compound; space group; theory; remark; energy of formation [eV per atom]
orthorhombic AsNbO4; Cmc21; HSE06; -; -2.0
tetragonal copper iron selenide (CuFeSe2); P-4m2; r2SCAN+rVV10; not the ground state; -0.3
tetragonal vanadium selenide (V3Se2); I4/mmm; SCAN+rVV10; -; -0.6
Cu2ZrP2; P-3m1; r²SCAN; -; -0.8